DFT results

hexagonal LiBaBi (P-62m) by DFT (PBE) (remark: without LO-TO splitting) -> highest optical phonon frequency at Γ 234 1/cm
ZrC (P63/mmc) by DFT (PBEsol) -> bulk modulus K 184 GPa; vs measured: ZrC (Fm-3m): bulk modulus = 226 GPa (initial value from lattice parameter compression, shock-based marker pressure scale, high-pressure X-ray diffraction)